Calculated properties

Q: What does DD-r2SCAN give for beryllium incorporated on the hafnium sublattice in monoclinic hafnium(IV) oxide (P2₁/c) (total magnetization (μB): 1 for q = -1, 0 for q = -2) (remark: it has rearranged away from the named sites; one charge is never the lowest (negative U))?
A: The offset ΔQ of the potential energy curve minima for charge states -1 and -2 is 3.22 amu^½ Å and the maximum atomic displacement between charge states -1 and -2 is 0.19 Å.